DFT results

Compound & Space group & Case & Functional & min. optical phonon freq. at Γ (imag. as negative) [cm⁻¹] \\
\hline
ordered GaP0.25Sb0.75 & #115 & cell parameters taken from In4PSb3 & SevenNet-0+D3(BJ) (machine-learned potential) & 44.00 \\